Computed values

[PBEsol] Zr₅TiO₆ (P6̄): formation energy per atom = -2.76 eV atom⁻¹
[r²SCAN+rVV10] Cu₃BiSe₄ (I4̄2m): density of states N(E) averaged over approximately EF ± 0.4 eV = 0.555 states/eV per atom